Simulation summary

compound, space group, system, functional, result
Sn₂Ca₃GeTe₆, No. 1, -, GGA-PBEsol, mean distance from Sn to its 3 nearest neighbours 3.083 Å
La2Fe2Al2C, C2/m, +1.6% biaxial strain in the (001) plane, GGA-PBEsol, "density of states within about 0.2 eV of the Fermi level 0.759 states/eV per atom; energy relative to the unstrained cell 4.381 meV/atom; mean in-plane stress, positive in tension 2.385 GPa"